Simulation summary

compound & symmetry & method & result \\
\hline
intermetallic Cu$_{3}$Ag & P4/mmm, tetragonal & DFT (r2SCAN) & Fermi-level DOS projected onto Cu 3d orbitals (per eV per Cu atom) 0.092; Fermi-level DOS projected onto Ag 4d orbitals (per eV per Ag atom) 0.050 \\
intermetallic MnPd$_{4}$Au$_{2}$ & P1, triclinic & DFT (r2SCAN) & Fermi-level DOS projected onto Mn 3d orbitals (per eV per Mn atom) 0.085; Fermi-level DOS projected onto Pd 4d orbitals (per eV per Pd atom) 0.38; Fermi-level DOS projected onto Au 5d orbitals (per eV per Au atom) 0.092 \\
Ir$_{2}$La$_{2}$Si$_{2}$C & C2/m, monoclinic & DFT (r2SCAN) & Fermi-level DOS projected onto La 5d orbitals (per eV per La atom) 0.74; Fermi-level DOS projected onto La 4f orbitals (per eV per La atom) 0.14; Fermi-level DOS projected onto Ir 5d orbitals (per eV per Ir atom) 0.43; Fermi-level DOS projected onto Si 3p orbitals (per eV per Si atom) 0.26; Fermi-level DOS projected onto C 2p orbitals (per eV per C atom) 0.26 \\
intermetallic CoGa$_{3}$ & Pnma, orthorhombic & DFT (r2SCAN) & Fermi-level DOS projected onto Co 3d orbitals (per eV per Co atom) 0.81; Fermi-level DOS projected onto Ga 4s orbitals (per eV per Ga atom) 0.045; Fermi-level DOS projected onto Ga 4p orbitals (per eV per Ga atom) 0.23 \\
plutonium monosulfide & R$\bar{3}$m, rhombohedral & DFT (r2SCAN) & Fermi-level DOS projected onto Pu 6d orbitals (per eV per Pu atom) 0.058; Fermi-level DOS projected onto Pu 5f orbitals (per eV per Pu atom) 0.80; Fermi-level DOS projected onto S 3p orbitals (per eV per S atom) 0.035 \\
D022 Pt$_{3}$V & I4/mmm, tetragonal & DFT (r2SCAN) & Fermi-level DOS projected onto V 3d orbitals (per eV per V atom) 1.06; Fermi-level DOS projected onto Pt 5d orbitals (per eV per Pt atom) 0.53 \\
intermetallic Hf$_{3}$Co$_{2}$ & C2/m, monoclinic & DFT (r2SCAN) & Fermi-level DOS projected onto Hf 5d orbitals (per eV per Hf atom) 0.67; Fermi-level DOS projected onto Co 3d orbitals (per eV per Co atom) 0.40 \\
Mn3NiPt12 & P4/mmm & DFT (r2SCAN) & Fermi-level DOS projected onto Mn 3d orbitals (per eV per Mn atom) 0.22; Fermi-level DOS projected onto Ni 3d orbitals (per eV per Ni atom) 1.59; Fermi-level DOS projected onto Pt 5d orbitals (per eV per Pt atom) 0.81 \\